First-principles data

With r²SCAN, we obtain for Nb₂SbO₇F (Cmmm) (remark: has imaginary modes) a minimum phonon frequency (negative if imaginary) of -175 cm^-1, a high-frequency edge of the phonon DOS of 986 cm^-1 and a highest zone-centre LO frequency of 986 cm^-1. With r²SCAN, we obtain for GaTiTaO6 (P42nm) (remark: has imaginary modes) a minimum phonon frequency (negative if imaginary) of -32 cm^-1 and a high-frequency edge of the phonon DOS of 848 cm^-1.